First-principles data

Li2PtSn (space group F-43m, no. 216) by hybrid DFT (HSE06) => ΔHf -0.72 eV per atom
Ta2Nb4C3 (space group P-3m1, no. 164) by PET-OMAD-S (machine-learned potential) (remark: without LO-TO splitting) => highest optical phonon frequency at Γ 643 cm^-1
Ga4BAs5 (space group I-4m2, no. 119), [100] axis strained by +2%, remaining dimensions unchanged by hybrid DFT (HSE06) => theoretical energy gap 1.04 eV
CdZn3S3Te (space group Cm, no. 8), under uniaxial strain of +3% in the [100] direction by DFT (r2SCAN) => volume 23.3 Å^3/atom
Li2BaTiO4 (space group I-42m) by SevenNet-l3i5 (machine-learned potential) => volume 13.7 Å^3/atom
Ag2SiS3 (space group Cc), -3% uniaxial strain along [010], other dimensions held by DFT (PBEsol) => lowest q = 0 optical phonon frequency ν_opt (minus sign if imaginary) 27.12 cm^-1, average ε∞ 7.729, polarization-averaged long-wavelength refractive index 2.780
Rh3AuZn2 (space group P4/mmm, no. 123) by r²SCAN+SOC => volume 14.1 Å^3/atom
VCoGe (space group P63/mmc, no. 194), (0001) in-plane biaxial strain of -2.4%, no out-of-plane cell relaxation by DFT (r2SCAN) => lowest q = 0 optical phonon frequency ν_opt (minus sign if imaginary) 26.49 cm^-1